Calculations on TiO(SeO4) (space group Pnma) with HSE06 yield a calculated band gap of 3.85 eV.
With PBEsol, we obtain for La2NiGeP (space group P6_3/mmc) a calculated band gap of 0.00 eV.
Calculations on KMgI3 (space group R-3c) with r2SCAN+rVV10 yield a calculated band gap of 2.93 eV.
With HSE06, we obtain for BaSr2Sb2 (space group P-3m1) a calculated band gap of 1.65 eV.